Computed values

Na(110) coating on C49-structured TiSi2(111) by r2SCAN+rVV10 -> ideal work of separation 1.20 J m-2, adhesion work (no more than twice the surface energy of the metal) 0.53 J m-2, Young contact angle θY 0 deg, equilibrium interface separation deq 1.97 Å